DFT results

a monoclinic CoGeNiSi(100) slab (P21) (9.2 Å film) was studied in DFT-LDA, where its density of states within about 0.2 eV of the Fermi level equals 0.629 states/eV per atom.